Simulation summary

Calculations on dissolved La in W2C in P-31m (rich limits set by the pure elements or spontaneous vacancies, ignoring other compounds) with PBEsol on r2SCAN geometries (remark: the same calculation in r2SCAN missed its lab check) yield an equilibrium activation energy Q for diffusion via W vacancies in the W-rich limit, measured from its lowest-energy site of 3.99 eV and an equilibrium activation energy for diffusion by the W vacancy mechanism, relative to its most stable site (C-rich limit) of 3.88 eV. Calculations on Nb impurity in WSi₂ (tungsten disilicide) in #139 (rich limits set by the pure elements or spontaneous vacancies, ignoring other compounds) with RPBE on r2SCAN geometries (remark: the same calculation in r2SCAN missed its lab check; may not be converged with the cell's size; this route is in doubt) yield an equilibrium activation energy Q for diffusion via W vacancies in the W-rich limit, measured from its lowest-energy site of 9.33 eV and an equilibrium activation energy for diffusion by the W vacancy mechanism, relative to its most stable site (Si-rich limit) of 8.42 eV.